Within DFT-PBEsol, VSTe (I212121) is found to have a formation energy from the elements of -0.25 eV/atom.

Within HLE16, C6H6IP (No. 11) (under 2 GPa pressure) is found to have an electron effective mass of 1.97 m_0.